Calculated properties

compound  space group  case  method  remark  result
TaZr  P4/nmm, tetragonal  -  r2SCAN meta-GGA  -  mass per unit volume 10.99 g/cm3; ⟨d_NN⟩ 2.900 Å; a-axis lattice constant 3.375 Å; cell parameter along the c axis 7.223 Å; average of the 13 shortest interatomic distances from the Ta site 3.075 Å
D022 VNi3  I4/mmm  +0.8% uniaxial strain along [001]  r2SCAN-L  -  electronic density of states near the Fermi level (within about 0.2 eV) 0.684 states/eV per atom; mean Fermi velocity ⟨v_F⟩ 2.689 10⁵ m/s; energy difference ΔE with respect to the unstrained lattice 0.647 meV per atom; uniaxial stress σ (positive in tension) 1.639 GPa
Au2Cu2O4PbSn  C2, monoclinic  -  GGA-PBEsol  -  isotropic shear modulus μ (Hill approximation) 17.51 GPa; VRH Young's modulus 48.40 GPa; Poisson's ratio from the Hill-averaged bulk and shear moduli 0.382; polycrystalline P-wave velocity 3.054 km/s; speed of sound (shear waves, polycrystal) 1.335 km/s
CLu4S2  Cmmm, orthorhombic  -  WC  -  electronic density of states near the Fermi level (within about 0.2 eV) 0.431 states/eV per atom
Cd4BeTe5  R3m  +1% uniaxial strain along [0001]  r2SCAN meta-GGA  -  average Poisson strain -0.310 %
AgAu6  P4/mmm, tetragonal  -  EAM (force field)  -  second-order elastic constant C44 42.74 GPa; Poisson's ratio from the Hill-averaged bulk and shear moduli 0.408; polycrystalline P-wave velocity 3.333 km/s; speed of sound (shear waves, polycrystal) 1.314 km/s; Debye temperature (elastic) 169.0 K
CN2O3Y6  C2/m, monoclinic  -  r2SCAN meta-GGA  -  formation enthalpy -2.44 eV per atom
In2Al5As6Sb  R3m  -  sX-LDA  doubtful: the gap is so narrow that the bands may be crossed or inverted  calculated minimum vertical band gap 0.026 eV
KLiTe2Zn  I-4m2, tetragonal  -  GGA-PBEsol  -  average high-frequency dielectric constant 6.353; n_∞ (orientational average) 2.521; birefringence Δn (n_e − n_o) -0.150
BrClH4O2V  Cm, monoclinic  -  SevenNet-0 (machine-learned potential)  not the ground state; doubtful: it relaxed to a cell whose proportions differ from the given one's by over 8%  B_0 16 GPa
Cl6In2NaY  R3, rhombohedral  -  GGA-PBEsol  -  static ε_r 14.9
GeInSbTe4  R3m, rhombohedral  -  vdW-DF2  -  cell volume per atom 36.1 A^3/atom